First-principles data

HSE06 band edges on the r2SCAN+rVV10 line-up predicts that a short-circuited Mo(111)/Hf$_{0.5}$Zr$_{0.5}$O$_{2}$(001)/Mo(111) capacitor with a polar Pca2_1 film (8 cation monolayers, no alloy disorder, single-domain state, abrupt contacts to bcc Mo strained onto the film, P defined relative to centrosymmetric cubic fluorite) (remark: this method missed its lab check; the electrode is strained by up to 6.3%; an electrode reconstructed) has an electron barrier (interface that the polarization points away from) of 1.82 eV, an electron barrier (interface that the polarization points toward) of 2.61 eV, a hole barrier (interface that the polarization points away from) of 3.96 eV and a hole barrier (interface that the polarization points toward) of 3.18 eV. spin-polarized r2SCAN+rVV10 on geometries relaxed without spin predicts that FE BaTiO$_{3}$ (tetragonal, P4mm, (001) orientation) between the O-terminated (110) faces of two RuO$_{2}$ electrodes shorted together (11 cation planes thick, ending in BaO, rutile RuO2 strained to fit the film, single domain) (remark: the same calculation in HSE06 missed its lab check; an interface reacted; sensitive to spin) has an electron barrier (interface that the polarization points away from) of 0.72 eV, an electron barrier (interface that the polarization points toward) of 0.71 eV, a hole barrier (interface that the polarization points away from) of 1.48 eV and a hole barrier (interface that the polarization points toward) of 1.50 eV. r2SCAN+rVV10 predicts that a shorted MIM capacitor with a wurtzite Al$_{0.75}$Sc$_{0.25}$N(0001) dielectric and W(110) electrodes (bcc tungsten constrained to the film's in-plane cell, ordered alloy 8 cationic layers thick with minority cations along zigzag chains, one domain, sharp interfaces) (remark: the same calculation in HSE06 missed its lab check; the electrode is strained by up to 6.7%) has an electron barrier (interface that the polarization points away from) of 1.40 eV, an electron barrier (interface that the polarization points toward) of 2.30 eV, a hole barrier (interface that the polarization points away from) of 2.82 eV and a hole barrier (interface that the polarization points toward) of 1.92 eV. TASK on r2SCAN+rVV10 geometries gives a metal–ferroelectric–metal stack (P4mm BaTiO$_{3}$ (001) film, TiN (001) electrodes, short-circuited) (16 cation planes thick, ending in TiO2 below and BaO above, rock-salt TiN strained to fit the film, abrupt single-domain model, polarized away from the top interface) (remark: the same calculation in HSE06 missed its lab check; the electrode is strained by up to 6.1%; carriers spilled into the film in r2SCAN+rVV10, so barriers and fields reflect a pinned band edge, not the interface; rough, as the potential in the film isn't linear) an electron barrier (interface that the polarization points away from) of -0.48 eV, an electron barrier (interface that the polarization points toward) of -0.05 eV, a hole barrier (interface that the polarization points away from) of 3.10 eV and a hole barrier (interface that the polarization points toward) of 2.67 eV. spin-polarized r2SCAN+rVV10 on geometries relaxed without spin predicts that a Pca21 HfO$_{2}$(001) capacitor with SrO-terminated SrVO$_{3}$(001) electrodes under short-circuit boundary conditions (8 cation planes thick, cubic perovskite SrVO3 strained to fit the film, abrupt single-domain model, polarization counted from cubic fluorite) (remark: the same calculation in HSE06 missed its lab check; the electrode is strained by up to 7.2%; sensitive to spin) has an electron barrier (interface that the polarization points away from) of 2.36 eV, an electron barrier (interface that the polarization points toward) of 2.87 eV, a hole barrier (interface that the polarization points away from) of 2.67 eV and a hole barrier (interface that the polarization points toward) of 2.16 eV. PBEsol on r2SCAN+rVV10 geometries gives a shorted capacitor of tetragonal (P42/nmc) ZrO2 (100) between Ti-ended TiN(111) electrodes (8 cation planes thick, clamped to the polar phase's lattice, pseudocubic indices, fourfold axis in the plane along the polar phase's long axis, rock-salt TiN strained to fit the film, abrupt single-domain model) (remark: the same calculation in HSE06 missed its lab check; a band edge is near the Fermi level in r2SCAN+rVV10, so carriers may spill into the film) an electron barrier (mean of both interfaces) of 0.19 eV and a hole barrier (mean of both interfaces) of 3.87 eV. PBEsol with a finer k-mesh on r2SCAN+rVV10 geometries gives a shorted MIM capacitor with a wurtzite ZnO(0001) dielectric and Pd(111) electrodes (single-domain film of 8 cation layers, abrupt interfaces, fcc-Pd coherently strained to the film) (remark: the same calculation in HSE06 missed its lab check; sensitive to spin; a band edge is near the Fermi level in r2SCAN+rVV10, so carriers may spill into the film) an electron barrier (interface that the polarization points away from) of -0.15 eV, an electron barrier (interface that the polarization points toward) of 0.02 eV, a hole barrier (interface that the polarization points away from) of 0.86 eV and a hole barrier (interface that the polarization points toward) of 0.69 eV. RPBE on r2SCAN+rVV10 geometries gives a short-circuited TiN(111)/Hf$_{0.5}$Zr$_{0.5}$O$_{2}$(001)/TiN(111) capacitor with a polar Pca2_1 film and Ti-terminated electrodes (8 cation planes thick, ordered alloy, at -2% biaxial strain, rock-salt TiN strained to fit the film, abrupt single-domain model, polarization counted from cubic fluorite) (remark: the same calculation in HSE06 missed its lab check) an electron barrier (interface that the polarization points away from) of 0.89 eV, an electron barrier (interface that the polarization points toward) of 0.53 eV, a hole barrier (interface that the polarization points away from) of 3.28 eV and a hole barrier (interface that the polarization points toward) of 3.64 eV. PBEsol with a finer k-mesh on r2SCAN+rVV10 geometries predicts that a short-circuited WN(0001)/Hf$_{0.5}$Zr$_{0.5}$O$_{2}$(001)/WN(0001) capacitor with a polar Pca2_1 film and W-terminated electrodes (8-cation-plane slab with ordered cations, WN in the NiAs structure epitaxially strained to the slab, atomically abrupt contacts, no domain walls, zero of polarization at cubic fluorite) (remark: the same calculation in HSE06 missed its lab check; the electrode is strained by up to 7.2%) has an electron barrier (interface that the polarization points away from) of 1.84 eV, an electron barrier (interface that the polarization points toward) of 1.78 eV, a hole barrier (interface that the polarization points away from) of 2.21 eV and a hole barrier (interface that the polarization points toward) of 2.27 eV. PBEsol on r2SCAN+rVV10 geometries gives an MFM capacitor of tetragonal (P4mm) BaTiO$_{3}$ (001) with its Ru-terminated RuAl(001) top and bottom electrodes shorted (16 cation planes thick, ending in TiO2 below and BaO above, CsCl-type RuAl strained to fit the film, abrupt single-domain model, polarized away from the top interface) (remark: the same calculation in HSE06 missed its lab check; the electrode is strained by up to 5.9%; carriers spilled into the film in r2SCAN+rVV10, so barriers and fields reflect a pinned band edge, not the interface) an electron barrier (interface that the polarization points away from) of -0.12 eV, an electron barrier (interface that the polarization points toward) of -0.09 eV, a hole barrier (interface that the polarization points away from) of 1.95 eV and a hole barrier (interface that the polarization points toward) of 1.92 eV. RPBE on r2SCAN+rVV10 geometries gives a short-circuited HfN(111)/ZrO$_{2}$(001)/HfN(111) capacitor with a polar Pca2_1 film and Hf-terminated electrodes (thickness: 8 cation planes, electrodes: HfN (B1) strained to the film, model: abrupt single-domain, P reference: cubic fluorite) (remark: the same calculation in HSE06 missed its lab check; a band edge is near the Fermi level in r2SCAN+rVV10, so carriers may spill into the film) an electron barrier (interface that the polarization points away from) of 0.79 eV, an electron barrier (interface that the polarization points toward) of 0.15 eV, a hole barrier (interface that the polarization points away from) of 3.17 eV and a hole barrier (interface that the polarization points toward) of 3.81 eV. PBEsol with a finer k-mesh on r2SCAN+rVV10 geometries predicts that a shorted capacitor of tetragonal (P4mm) KNbO3 (001) between V(001) electrodes (17 cation planes thick, ending in NbO2, bcc V strained to fit the film, abrupt single-domain model) (remark: the same calculation in HSE06 missed its lab check; the electrode is strained by up to 5.8%; sensitive to spin; carriers spilled into the film in r2SCAN+rVV10, so barriers and fields reflect a pinned band edge, not the interface) has an electron barrier (interface that the polarization points away from) of 0.33 eV, an electron barrier (interface that the polarization points toward) of -0.25 eV, a hole barrier (interface that the polarization points away from) of 1.21 eV and a hole barrier (interface that the polarization points toward) of 1.80 eV.